Calculated properties

We ran PBEsol on WSiC2 [P3m1] and found that its frequency of the lowest Γ-point optical mode (negative values denote imaginary frequencies) is 57.74 1/cm.

We ran PBEsol on tetragonal PbTiO3 [P4mm] ((100) biaxial strain, ε = -0.75%) and found that its frequency of the lowest Γ-point optical mode (negative values denote imaginary frequencies) is 84.03 1/cm.

When MgSiAs2 [R-3m] (+2% biaxial strain in the (0001) plane) is calculated with PBE, the frequency of the lowest Γ-point optical mode (negative values denote imaginary frequencies) is 107.7 1/cm.

In the lab, HfO2 (phase not stated) at ambient pressure shows an electronic permittivity of 4 (from refractive index squared) and a refractive index of 1.95 (infrared). When c-HfO2 (P = 6 GPa) is calculated with r²SCAN, the frequency of the lowest Γ-point optical mode (negative values denote imaginary frequencies) is 259.7 1/cm, the ε∞ (isotropic average) is 4.905, the direction-averaged n(0) is 2.215 and the ne − no is 0.000.

When β-Ge3N4 [P63/m] (+0.75% biaxial strain in the (0001) plane) is calculated with PBEsol, the frequency of the lowest Γ-point optical mode (negative values denote imaginary frequencies) is 105.2 1/cm and the ε∞ (isotropic average) is 5.239.

When Mg3Sb2P4 [P-43m] ((001) biaxial strain, ε = +3.6%) is calculated with PBE, the frequency of the lowest Γ-point optical mode (negative values denote imaginary frequencies) is 53.30 1/cm.

We ran PBEsol on Sn2CGe [P-4m2] (at 4 GPa) and found that its frequency of the lowest Γ-point optical mode (negative values denote imaginary frequencies) is 61.89 1/cm.

When orthorhombic SiSe2 is calculated with CHGNet 0.3.0+D3(BJ) (machine-learned potential), the frequency of the lowest Γ-point optical mode (negative values denote imaginary frequencies) is 52.81 1/cm.

We ran PET-OMat-S (machine-learned potential) on Mg2GeSiN4 [Pc] and found that its frequency of the lowest Γ-point optical mode (negative values denote imaginary frequencies) is 171.1 1/cm.

In experiments on GaN (P63mc), the electronic permittivity is 5.5 and the refractive index is 2.5 (298 K). When wurtzite GaN [P63mc] is calculated with r²SCAN, the frequency of the lowest Γ-point optical mode (negative values denote imaginary frequencies) is 142.6 1/cm, the ε∞ (isotropic average) is 5.423 and the direction-averaged n(0) is 2.329.

When TiSnS4 [P2/m] (using the HfSnS4 cell parameters) is calculated with rVV10, the frequency of the lowest Γ-point optical mode (negative values denote imaginary frequencies) is -120.9 1/cm.

When a sheet of ZrNCl (-2.4% biaxial strain in its plane) is calculated with WC, the frequency of the lowest Γ-point optical mode (negative values denote imaginary frequencies) is 61.18 1/cm.

When Mg3Al2S6 [R3] is calculated with SevenNet-l3i5 (machine-learned potential), the frequency of the lowest Γ-point optical mode (negative values denote imaginary frequencies) is 79.28 1/cm.

We ran SevenNet-0 (machine-learned potential) on HfMoTiN3 [Imm2] and found that its frequency of the lowest Γ-point optical mode (negative values denote imaginary frequencies) is -99.83 1/cm.

When Al4Se3S [P3m1] is calculated with PET-OMat-S+D3(BJ) (machine-learned potential), the frequency of the lowest Γ-point optical mode (negative values denote imaginary frequencies) is 11.68 1/cm.

When MgCdHg2S4 [Pmm2] is calculated with PET-MAD-S 1.6 (machine-learned potential), the frequency of the lowest Γ-point optical mode (negative values denote imaginary frequencies) is 23.39 1/cm.